{"compound": "Pd6RuMn", "space_group": "Fm-3m, #225", "method": "r²SCAN", "net magnetic moment μ [μB/atom]": 1.10}